According to DD-RSH-CAM, a Cd$_{\mathrm{C}}$ center in cubic diamond (C) has an emission width at 300 K (electron capture at charge 0) of 0.25 eV.
According to HSE06-D3//r2SCAN+rVV10, (1,5-cyclooctadiene)(ethylcyclopentadienyl)iridium adsorbed on α-cristobalite SiO2(101) with 4.9 single silanols per nm² (coverage 0.61 per nm², intact) (remark: the same calculation in r2SCAN+rVV10 missed its lab check) has an adsorption energy (negative if bound) of -1.12 eV.
At the rev-vdW-DF2//r2SCAN+rVV10 level, HF on hydroxylated α-Al$_2$O$_3$(0001) with 15.3 bridging OH per nm² (non-dissociative adsorption, θ = 0.73 nm⁻²) (remark: not checked against measurements) shows an adsorption energy (negative if bound) of -0.90 eV.
According to HISS + transition-state theory with a kT/h prefactor, ordinary oxygen site in the vicinity of the interface of amorphous Al$_2$O$_3$ on amorphous InGaZnO$_4$ (0.6 Å into the amorphous Al2O3 from interface 1, total charge +1, reaction: O-H → H on another O, sought towards the channel's middle) (remark: one path at one site in one model; not checked against measurements) has a log10 of the zero-point-corrected forward rate per second (at 125 °C) of 7.1, a log10 of the zero-point-corrected forward rate per second (at 400 °C) of 9.7, a log10 of the zero-point-corrected reverse rate per second (at 125 °C) of -6.6 and a log10 of the zero-point-corrected reverse rate per second (at 400 °C) of 1.6.